Formula; Symmetry; System; Theory; Remark; Specific surface energy [J/m^2]
FePdNi2 (100); I4/mmm, no. 139; 7.3 Å film; MACE-MPA-0 (machine-learned potential); -; 2.1
Cu2InAlO4 (10-10); P-3m1, no. 164; 10.6 Å film; DFT-r2SCAN; -; 0.6
TiNiGe (010); Pnma, no. 62; 7.5 Å film; DFT (LDA); doubtful: it includes the strain energy of another functional's geometry; 2.6
modified-fluorite ruthenium oxide (110); -; 6.8 Å film; PET-OMAD-S (machine-learned potential); -; 1.9
Ni2GeSi; P21/m; (010) surface, 3.4 Å film; DFT-PBEsol; -; 1.7
Ga3P2As; I-4m2; (100) surface, 7.8 Å film; DFT (LDA); doubtful: it includes the strain energy of another functional's geometry; 0.9
BaSrZr2O6; I-42m; (100) surface, 11.8 Å film; DFT-PBE; -; 1.0
MnP-type nickel monosilicide (001); Pnma, no. 62; 11.0 Å film; PET-OMat-S (machine-learned potential); -; 1.8
rock-salt ZrN; Fm-3m; (110) surface, 11.4 Å film; WC; doubtful: it includes the strain energy of another functional's geometry; 2.9
FeB-type lanthanum monosilicide (010); -; 7.9 Å film; DFT-PBEsol; -; 1.0
Ti2VMoN2 (100); Imm2, no. 44; 4.0 Å film; DFT-PBEsol; -; 2.0
Cd4HgS5 (11-20); R3m, no. 160; 6.3 Å film; DFT-PBE; -; 0.3